Computed values

compound & symmetry & case & functional & computed band gap E$_{g}$ [eV] \\
\hline
Mo5Ag & P2/m & (100) surface, 10.7 Å film & r2SCAN+SOC & 0.00 \\
Mg$_{5}$SSe$_{4}$ & Imm2, #44 & - & GW (G0W0@r2SCAN) & 4.40 \\
HfSn$_{2}$S$_{6}$ & P$\bar{3}$1m, #162 & isolated sheet, 2L & HSE06+D3 & 1.96 \\
W$_{4}$SeS$_{2}$Te$_{5}$ & Cm, #8 & - & r2SCAN+rVV10 & 0.82 \\